First-principles data

* Ti2Zn3 [I4/mmm]: DFT-r2SCAN Curie Weiss temperature 260 K